Calculated properties

cobalt bromide (CoBr$_2$), nanosheet, bilayer, 0° twist, Br over deeper-lying Br by LDA (VWN) => magnetic moment 1.0 μB per atom
TaAlAg2 in Pccm, 2 + 2 superlattice by SCAN => density of electronic states g(E) within roughly 0.4 eV on either side of the Fermi level 0.475 states/eV per atom